At the DFT (r2SCAN) level, monoclinic Ge2 Mg2 P1 Sb3 (space group C2, monoclinic) shows an orientationally averaged effective hole mass (harmonic average) of 0.168 mₑ.